Calculated properties

* orthorhombic AgMg$_2$GaS$_4$ (Pmn2$_1$): r2SCAN ΔH$_f$ -1.15 eV atom⁻¹